Simulation summary

- OH-terminated amorphous HfO<sub>2</sub> (6.7 OH nm⁻²), surface Hf atom (bonded to 7 O; 2.6 Å below the adsorbate-free surface's top heavy atom) beside intact adsorbed Hf(NMe2)4, surface coverage 0.84 nm⁻²: r2SCAN on r2SCAN+rVV10 geometries (remark: one small patch, and a learned potential made the glass; at best metastable, as a reacted form is lower; a bond of the surface opens) Hf Bader charge (ground state) 2.65 e, q<sub>Bader</sub>(Hf) with the core hole (hole charge included) 2.80 e
- monoclinic HfZrO<sub>4</sub> (HZO) (Pc, #7), N<sub>O</sub>–C<sub>O</sub> pair, polar orthorhombic phase, Hf and Zr in alternate (001) planes, charge +3, on the O site with 2 Hf at 2.04 to 2.13 Å and 1 Zr at 2.17 Å and the O site with 2 Hf at 2.13 to 2.25 Å and 2 Zr at 2.13 to 2.26 Å, atom: Hf with 5 O at 2.05 to 2.14 Å, 1 N at 2.22 Å and 1 C at 2.32 Å, 2.2 Å from the defect: r2SCAN net Bader charge on Hf in the ground state 2.55 e, Bader charge difference Δq of Hf (defective minus pristine crystal) -0.11 e
- OH-terminated amorphous SiO<sub>2</sub> (4.1 OH nm⁻²), Hf atom (bonded to 4 N, and to O of the surface) of intact adsorbed Hf(NEtMe)4, surface coverage 0.69 nm⁻²: r2SCAN on r2SCAN+rVV10 geometries (remark: one small patch, and a learned potential made the glass; the surface is metastable, as it has a lower form; at best metastable, as a reacted form is lower) Hf Bader charge (ground state) 2.37 e, q<sub>Bader</sub>(Hf) with the core hole (hole charge included) 2.36 e, core-hole-induced increase in the adsorbate's Bader electron count (overestimates CT) 0.12
- Mo(110)/monoclinic HfO<sub>2</sub>(010)/Mo(110) with an excess of 5.6 O atoms nm⁻², Hf atom (bonded to 6 O at 2.04 to 2.31 Å; 2.7 Å into the monoclinic HfO2(010) from the electrode's outer plane) in a stack: r2SCAN (remark: one small model of the interface) Hf Bader charge (ground state) 2.54 e, on-site electron population difference, core-hole state minus ground state, in bands within ~1 eV of E<sub>F</sub> 0.48
- bare wurtzite ZnO(10-10), Hf atom (in Cl2Hf; bonded to 2 Cl, and to 4 O of the surface) of the adsorbed product of the step HfCl3* → HfCl2* + Cl* (earlier: HfCl4 dissociates at its bond to Cl), coverage 0.75 per nm²: r2SCAN on r2SCAN+rVV10 geometries (remark: the product may have lower forms) Hf Bader charge (ground state) 2.53 e, q<sub>Bader</sub>(Hf) with the core hole (hole charge included) 2.61 e, core-hole-induced increase in the adsorbate's Bader electron count (overestimates CT) 0.64
- (0001) face of beta-Si<sub>3</sub>N<sub>4</sub> bearing 6.0 OH and 6.0 NH species per square nanometre, Hf atom (in C6H18HfN3; bonded to 3 N, and to O of the surface) of the adsorbed product of the step O-H* + Hf(NMe2)4 → O-Hf(NMe2)3* + HNMe2, surface coverage 0.67 nm⁻²: r2SCAN on r2SCAN+rVV10 geometries (remark: the surface is metastable, as it has a lower form; the product may have lower forms) Hf Bader charge (ground state) 2.35 e, q<sub>Bader</sub>(Hf) with the core hole (hole charge included) 2.37 e, core-hole-induced increase in the adsorbate's Bader electron count (overestimates CT) 0.17
- cubic Ge (germanium) (Fd-3m, #227), substitutional Hf solute on the Ge site at a coherent (111) twin boundary, defect charge of 0: r2SCAN (VASP) net atomic charge of Hf from Bader analysis, site nearest the fault plane 1.5 e, distance from Hf on the site closest to the fault plane to its nearest Ge neighbor 2.592 Å, off-center displacement of Hf at the site closest to the fault plane 0.03 Å, QTAIM charge of Hf at a site remote from the fault 1.5 e, shortest Hf–Ge bond length far from the fault 2.604 Å, Hf off-site displacement (far from the fault plane) 0.00 Å